Simulation summary

| Formula | Symmetry | Case | Method | S at carrier concentration 1e+18 cm⁻³ and T = 300 K [uV/K] | S at carrier concentration 1e+19 cm⁻³ and T = 300 K [uV/K] | S at carrier concentration 1e+20 cm⁻³ and T = 300 K [uV/K] | S at carrier concentration 1e+21 cm⁻³ and T = 300 K [uV/K] |
|---|---|---|---|---|---|---|---|
| NaLiS | P4/nmm | free holes | HSE06 + spin-orbit coupling | 657 | 460 | 269 | 108 |